Calculated properties

hydroxylated hexagonal La₂O₃(0001) (10.0 OH/nm²), reaction Ru(tmm)(CO)3 → Ru(tmm)(CO)2* + CO (Ru(tmm)(CO)3 = tricarbonyl(trimethylenemethane)ruthenium) at a full inhibitor layer of aniline (bound by aniline + OH* → C6H6N* + H2O; 3.3 per nm²), less one molecule per cell,, 1.20 nm² slab cell, gas phase at 10 Pa; transition-state theory on r2SCAN+rVV10 (remark: not checked against measurements; the slab has a lower form; the surface has many forms, and lower ones may exist; with estimated vibrations); log₁₀ of the net reaction rate per surface site (s⁻¹) at 150 °C, side reactions ignored: -15.4; log₁₀ of the net reaction rate per surface site (s⁻¹) at 250 °C, side reactions ignored: -12.7; log₁₀ of the net reaction rate per surface site (s⁻¹) at 350 °C, side reactions ignored: -10.9
rutile SnO₂(110) bearing 4.7 on-top (terminal) OH and 4.7 bridging OH per square nanometre, reaction O-[C3H9Si]* + MoCl5 → O-MoCl4* + [C3H9Si]Cl at a full inhibitor layer of (dimethylamino)trimethylsilane (bound by SiMe3(NMe2) + H* → SiC3H9* + C2H7N; 2.3 per nm²), less one molecule per cell,, 1.29 nm² slab cell, gas phase at 10 Pa; transition-state theory on HSE06-D3(BJ)//r2SCAN+rVV10 (remark: not checked against measurements; a higher saddle may lie on the way; an unconfirmed saddle; sensitive to the slab's thickness; with estimated vibrations); log₁₀ of the net reaction rate per surface site (s⁻¹) at 250 °C, side reactions ignored: -24.7; log₁₀ of the net reaction rate per surface site (s⁻¹) at 400 °C, side reactions ignored: -17.9; log₁₀ of the net reaction rate per surface site (s⁻¹) at 550 °C, side reactions ignored: -14.7
bare W-terminated WC(0001), reaction HfCp(NMe2)3 → Hf(NMe2)3* + C5H5* (HfCp(NMe2)3 = (cyclopentadienyl)tris(dimethylamido)hafnium), 0.88 nm² slab cell, gas phase at 10 Pa; transition-state theory on r2SCAN+rVV10 (remark: this method missed its lab check on sticking probabilities; a higher saddle may lie on the way; crowded by its periodic images; the product can fall back, so it assumes a further step that takes 1 s; with estimated vibrations); log₁₀ of the net reaction rate per surface site (s⁻¹) at 150 °C, side reactions ignored: -4.5; log₁₀ of the net reaction rate per surface site (s⁻¹) at 250 °C, side reactions ignored: -2.3; log₁₀ of the net reaction rate per surface site (s⁻¹) at 350 °C, side reactions ignored: -2.0; log₁₀ of the net reaction rate per surface site (s⁻¹) at 450 °C, side reactions ignored: -1.9
Cu₂O(100) with 5.6×10¹⁴ cm⁻² bridging OH (copper native oxide model), reaction O-H* + MoO2(acac)2 → O-MoO(OH)(acac)2* (MoO2(acac)2 = bis(acetylacetonato)dioxomolybdenum), 1.43 nm² slab cell, gas phase at 10 Pa; transition-state theory on rev-vdW-DF2//r2SCAN+rVV10 (remark: this method missed its lab check on sticking probabilities; a higher saddle may lie on the way; an unconfirmed saddle; crowded by its periodic images; from a constrained structure, not a true saddle; the product can fall back, so it assumes a further step that takes 1 s; with estimated vibrations); log₁₀ of the net reaction rate per surface site (s⁻¹) at 150 °C, side reactions ignored: -3.4; log₁₀ of the net reaction rate per surface site (s⁻¹) at 250 °C, side reactions ignored: -5.8; log₁₀ of the net reaction rate per surface site (s⁻¹) at 350 °C, side reactions ignored: -7.6; log₁₀ of the net reaction rate per surface site (s⁻¹) at 450 °C, side reactions ignored: -8.8
Si(100)(2×1) saturated with one NH₂/H pair per dimer (all NH₂ on one side of the row), reaction N-H* + MoO2Cl2 → N-MoOCl2(OH)* at a full inhibitor layer of butanethiol (bound by BuSH + NH2* → C4H9S* + NH3; 3.4 per nm²), less one molecule per cell,, 1.18 nm² slab cell, gas phase at 10 Pa; transition-state theory on r2SCAN+rVV10 (remark: not checked against measurements; the product can fall back, so it assumes a further step that takes 1 s; with estimated vibrations); log₁₀ of the net reaction rate per surface site (s⁻¹) at 250 °C, side reactions ignored: -10.1; log₁₀ of the net reaction rate per surface site (s⁻¹) at 400 °C, side reactions ignored: -11.0; log₁₀ of the net reaction rate per surface site (s⁻¹) at 550 °C, side reactions ignored: -11.6
hydroxylated monoclinic HfO2(-111), with 2.3 terminal OH and 2.3 bridging OH per nm², reaction [C4H9S]* + HfCl4 → Cl* + [C4H9S]HfCl3* at a full inhibitor layer of butanethiol (bound by BuSH + OH* → C4H9S* + H2O; 3.8 per nm²), 1.31 nm² cell, gas at 10 Pa; transition-state theory on rev-vdW-DF2//r2SCAN+rVV10 (remark: not checked against measurements; from a constrained structure, not a true saddle; in the adsorbed product the ligand only bridges to the surface; the product can fall back, so it assumes a further step that takes 1 s; the top may be a constrained point on the way into the layer; the top of the way in, as none of the reaction's own was located; with estimated vibrations); log₁₀ of the net reaction rate per surface site (s⁻¹) at 150 °C, side reactions ignored: -0.3; log₁₀ of the net reaction rate per surface site (s⁻¹) at 250 °C, side reactions ignored: -2.2; log₁₀ of the net reaction rate per surface site (s⁻¹) at 350 °C, side reactions ignored: -4.2
(0001) face of beta-Si₃N₄ carrying 6.0 silicon-hydrogen bonds and 6.0 NH groups per square nanometre, reaction Ru(dmbd)(CO)3 → Ru(dmbd)(CO)2* + CO (Ru(dmbd)(CO)3 = tricarbonyl(2,3-dimethylbutadiene)ruthenium), 1.50 nm² slab cell, gas phase at 10 Pa; transition-state theory on r2SCAN+rVV10 (remark: this method missed its lab check on sticking probabilities); log₁₀ of the net reaction rate per surface site (s⁻¹) at 150 °C, side reactions ignored: -21.1; log₁₀ of the net reaction rate per surface site (s⁻¹) at 250 °C, side reactions ignored: -17.1; log₁₀ of the net reaction rate per surface site (s⁻¹) at 350 °C, side reactions ignored: -14.3; log₁₀ of the net reaction rate per surface site (s⁻¹) at 450 °C, side reactions ignored: -12.3
bare tungsten(110), reaction Hf(MeCp)2Me(OMe) → Hf(MeCp)2(OMe)* + Me* (Hf(MeCp)2Me(OMe) = methoxo(methyl)bis(methylcyclopentadienyl)hafnium) at a full inhibitor layer of butanethiol (bound by BuSH → C4H9S* + ½ H2; 6.1 per nm²), 1.48 nm² slab cell, gas phase at 10 Pa; transition-state theory on r2SCAN+rVV10 (remark: not checked against measurements; from a constrained structure, not a true saddle; the final products' energy is unknown; with estimated vibrations); log₁₀ of the net reaction rate per surface site (s⁻¹) at 150 °C, side reactions ignored: -89.1; log₁₀ of the net reaction rate per surface site (s⁻¹) at 250 °C, side reactions ignored: -73.1; log₁₀ of the net reaction rate per surface site (s⁻¹) at 350 °C, side reactions ignored: -62.2
amorphous SiO2 with 4.1 OH per nm², reaction O-H* + HfCl4 → O-HfCl3* + HCl at a full inhibitor layer of phenylphosphonic acid (bound by PhPO3H2 + OH* → PC6H6O3* + H2O; 3.4 per nm²), less one molecule per cell,, 1.45 nm² cell, gas at 10 Pa; transition-state theory on r2SCAN+rVV10 (remark: not checked against measurements; one patch of a glass that a learned potential made; the slab has a lower form; with estimated vibrations); log₁₀ of the net reaction rate per surface site (s⁻¹) at 150 °C, side reactions ignored: -4.7; log₁₀ of the net reaction rate per surface site (s⁻¹) at 250 °C, side reactions ignored: -1.3; log₁₀ of the net reaction rate per surface site (s⁻¹) at 350 °C, side reactions ignored: 1.0
bare ruthenium(0001), reaction Ru(acac)3 → C15H20O6Ru* + H* (by C-H scission; Ru(acac)3 = tris(acetylacetonato)ruthenium) at a full inhibitor layer of aniline (bound by aniline → C6H6N* + ½ H2; 1.9 per nm²), 1.57 nm² slab cell, gas phase at 10 Pa; transition-state theory on optB88-vdW//r2SCAN+rVV10 (remark: not checked against measurements; assumes that the H is carried off; from a constrained structure, not a true saddle; the top may be a constrained point on the way into the layer; with estimated vibrations); log₁₀ of the net reaction rate per surface site (s⁻¹) at 150 °C, side reactions ignored: 3.7; log₁₀ of the net reaction rate per surface site (s⁻¹) at 250 °C, side reactions ignored: 1.9; log₁₀ of the net reaction rate per surface site (s⁻¹) at 350 °C, side reactions ignored: 0.6
bare TiN(100) slab, reaction Ru(EtCp)(NC4H4) → C11H12NRu* + H* (by C-H scission, on the surface's metal atoms; Ru(EtCp)(NC4H4) = (ethylcyclopentadienyl)(pyrrolyl)ruthenium), 1.16 nm² slab cell, gas phase at 10 Pa; transition-state theory on optB88-vdW//r2SCAN+rVV10 (remark: r2SCAN+rVV10 missed its lab check on sticking probabilities; a lower, reacted state exists; a structure isn't fully relaxed; assumes that the H is carried off); log₁₀ of the net reaction rate per surface site (s⁻¹) at 150 °C, side reactions ignored: -9.5; log₁₀ of the net reaction rate per surface site (s⁻¹) at 250 °C, side reactions ignored: -5.1; log₁₀ of the net reaction rate per surface site (s⁻¹) at 350 °C, side reactions ignored: -2.1; log₁₀ of the net reaction rate per surface site (s⁻¹) at 450 °C, side reactions ignored: 0.0
Ge(100)-(2×1):H with one H per dimer atom, reaction Ge-H* + SiHCl3 → Ge-SiHCl2* + HCl, 1.28 nm² slab cell, gas phase at 10 Pa; transition-state theory on ωB97M-V//r2SCAN+rVV10 (remark: r2SCAN+rVV10 missed its lab check on sticking probabilities; with estimated vibrations); log₁₀ of the net reaction rate per surface site (s⁻¹) at 150 °C, side reactions ignored: -18.5; log₁₀ of the net reaction rate per surface site (s⁻¹) at 250 °C, side reactions ignored: -14.9; log₁₀ of the net reaction rate per surface site (s⁻¹) at 350 °C, side reactions ignored: -12.4; log₁₀ of the net reaction rate per surface site (s⁻¹) at 450 °C, side reactions ignored: -10.6